Computed values

## η-AuSn4 [Ccce, orthorhombic]
HISS+SOC results
density of states within about 0.2 eV of the Fermi level: 0.366 states/eV per atom

## hexagonal Au5Se [P-62m, hexagonal]
HSE results
density of states within about 0.2 eV of the Fermi level: 0.134 states/eV per atom

## monoclinic PdAu4Sn [C2/m, monoclinic], +2.25% equibiaxial strain in (010)
LDA results
density of states within about 0.2 eV of the Fermi level: 0.342 states/eV per atom

## PtAg2Cu [Cmmm]
r²SCAN results
density of states within about 0.2 eV of the Fermi level: 0.305 states/eV per atom
mean Fermi velocity: 8.695 10⁵ m/s
Drude plasma energy (mean over directions): 6.614 eV
resistivity times mean free path, ρλ (mean over directions): 10.75 10⁻¹⁶ Ω m²

## orthorhombic TiV2C2 [Immm, orthorhombic]
r2SCAN+SOC results
density of states within about 0.2 eV of the Fermi level: 0.379 states/eV per atom

## tetragonal TaMo4 [I4/m, tetragonal]
HSEsol results
density of states within about 0.2 eV of the Fermi level: 0.373 states/eV per atom

## LaNiCu2 [R-3m]
r²SCAN results
density of states within about 0.2 eV of the Fermi level: 0.815 states/eV per atom
mean Fermi velocity: 2.990 10⁵ m/s
Drude plasma energy (mean over directions): 4.065 eV
Drude plasma energy (in the basal plane): 4.482 eV
Drude plasma energy (along c): 3.065 eV
resistivity times mean free path, ρλ (mean over directions): 11.24 10⁻¹⁶ Ω m²

## hexagonal LuPtP [P-6m2, hexagonal], at the lattice parameters of YPtP
GGA-PBEsol results
density of states within about 0.2 eV of the Fermi level: 0.361 states/eV per atom
mean Fermi velocity: 6.081 10⁵ m/s

## Hf2CoSn3 [Cmmm]
LDA results
density of states within about 0.2 eV of the Fermi level: 0.792 states/eV per atom

## trigonal HfSeTe [P3m1, trigonal], at a pressure of 1.5 GPa
MS2 results
density of states within about 0.2 eV of the Fermi level: 0.175 states/eV per atom
mean Fermi velocity: 3.546 10⁵ m/s

## tetragonal NaBaTa2O6 [P4/mmm, tetragonal]
WC results
density of states within about 0.2 eV of the Fermi level: 0.168 states/eV per atom

## tetragonal MoSi [P4/nmm, tetragonal], at the lattice parameters of MoAl
HSE results
density of states within about 0.2 eV of the Fermi level: 0.239 states/eV per atom
mean Fermi velocity: 4.434 10⁵ m/s

## B11 TiAu [P4/nmm, tetragonal], +3.38% shear deformation between [110] and [001]
vdW-DF3-opt2 results
density of states within about 0.2 eV of the Fermi level: 0.529 states/eV per atom
mean Fermi velocity: 4.116 10⁵ m/s
energy relative to the unstrained cell: 5.687 meV/atom
shear stress: 3.211 GPa

## cubic LuPdCuSn [F-43m, cubic], at the lattice parameters of ScPdCuSn
HSE12s results
density of states within about 0.2 eV of the Fermi level: 0.228 states/eV per atom
mean Fermi velocity: 7.687 10⁵ m/s

## hexagonal close-packed Ru, +3% strain along [11-20], no Poisson relaxation
GGA-PBEsol results
density of states within about 0.2 eV of the Fermi level: 0.816 states/eV per atom
mean Fermi velocity: 6.387 10⁵ m/s
energy relative to the unstrained cell: 21.57 meV/atom
uniaxial stress, positive in tension: 16.43 GPa

## cubic Hf3Sn [Pm-3m, cubic]
HISS results
remark: doubtful
density of states within about 0.2 eV of the Fermi level: 0.503 states/eV per atom